Simulation summary

Formula, Symmetry, Functional, Incompressibility [GPa]
η-Ti3Cu3O, -, DFT (r2SCAN), 168
Y3BO, C2/m, DFT (PBEsol), 77
2H-LiNbSe2, "P63/mmc, #194", r2SCAN+rVV10, 75
Zr2Nb5In, "P4/mmm, #123", DFT (r2SCAN), 135